First-principles data

Within HSE, AcSr2NaO4 (P2/m) is found to have a calculated band gap of 4.0 eV.
Within HSE, CuLaCaTeSe2 (Cmcm) is found to have a calculated band gap of 1.6 eV.
IrBrF2 (C2/m) was studied in HSE, where its calculated band gap equals 2.7 eV.
Within HSE, YbGeI4 (C2/m) is found to have a calculated band gap of 2.0 eV.
C16H14Ag2CuN6 (C2/c) was studied in HSE, where its calculated band gap equals 3.0 eV.
Ac2CeNa3Se6 (C2/m) was studied in HSE, where its calculated band gap equals 3.0 eV.
Ba4Ru3OsO12 (R-3m) was studied in HSE, where its calculated band gap equals 1.3 eV.
Within HSE, PuZnCsTe3 (Cmcm) is found to have a calculated band gap of 1.7 eV.
PaCe2K3Te6 (C2/m) was studied in r2SCAN+rVV10, where its calculated band gap equals 0.0 eV.
CmIBr2 (C2/m) was studied in HSE, where its calculated band gap equals 4.2 eV.
Within HSE, C12H12Cl2N4O4Pd (Cc) is found to have a calculated band gap of 3.2 eV.
Pb4SeCl6 (Cm) was studied in r2SCAN+rVV10, where its calculated band gap equals 2.5 eV.
Within HSE, ScAgS2 (C2/m) is found to have a calculated band gap of 2.0 eV.
VTi7N8 (Fm-3m) was studied in HSE, where its calculated band gap equals 0.0 eV.
Within HSE, CuAg2KCl6 (P1) is found to have a calculated band gap of 0.0 eV.
Al9Rh2Ba (P6/mmm) was studied in r²SCAN, where its calculated band gap equals 0.0 eV.
V2Sc2MgO8 (C2) was studied in HSE, where its calculated band gap equals 2.8 eV.
Within HSE, C6H16CaN14O10 (P-1) is found to have a calculated band gap of 2.3 eV.
URbCl4 (C2/c) was studied in HSE, where its calculated band gap equals 0.9 eV.
Within r²SCAN, Sc3Rh4Ga8 (Fm-3m) is found to have a calculated band gap of 0.0 eV.
Within HSE, Bi3AsTe2 (C2/c) is found to have a calculated band gap of 0.0 eV.
GaBi (gallium bismide) (P4/nmm) was studied in HSE, where its calculated band gap equals 0.0 eV.
Within HSE, Sr3Ag2O5 (Immm) is found to have a calculated band gap of 0.0 eV.
SnRh2LaAs (P4/nmm) was studied in HSE, where its calculated band gap equals 0.0 eV.
C12H10FN3O (P21) was studied in HSE, where its calculated band gap equals 2.9 eV.
Within r2SCAN+rVV10, Rb3Ba2PaS6 (C2/m) is found to have a calculated band gap of 2.3 eV.
Within r2SCAN+rVV10, C12H10N4O2 (P21/c) is found to have a calculated band gap of 3.0 eV.
Within HSE, C18H22Cl4N6O4Pt (P-1) is found to have a calculated band gap of 3.3 eV.
CoY5Se4 (I4/m) was studied in HSE, where its calculated band gap equals 0.2 eV.
Li5TcO5 (C2/m) was studied in r²SCAN, where its calculated band gap equals 0.3 eV.
Within GW (G0W0 from r2SCAN), SnPb7Te8 (Fm-3m) is found to have a calculated band gap of 0.8 eV.
Within HSE, CrFeTlF6 (Cc) is found to have a calculated band gap of 3.3 eV.